DFT results

Formula; Space group; System; Theory; Result
Ga5P2As2Sb; Cm; (010) surface, 4.0 Å film; DFT-LDA; E_vac − E_CBM 3.84 eV
monoclinic NiCoGeSi; No. 11; -; optB88-vdW; electronic density of states near the Fermi level (within about 0.2 eV) 0.428 states/eV per atom
Ni3Fe2; -; (001)-oriented film, thickness ≈ 13 Å, indexed as {110} in the underlying cubic cell, Co substituted for the outermost Ni; DFT (PBE); "electronic density of states near the Fermi level (within about 0.2 eV) 1.028 states/eV per atom; spin polarization P close to the Fermi level -70.51 %; maximum site-projected spin moment 2.705 Bohr magnetons"
orthorhombic Ir2TaZrSi2; No. 31; neutral point defect V_{Zr}, 24-atom supercell, referenced to the pure elements; DFT (r2SCAN); energy of formation 4.18 eV